[r²SCAN] 6H-SiC, relaxed from P63mc polymorph 1: energy relative to the P3m1 phase = -0.35 meV atom⁻¹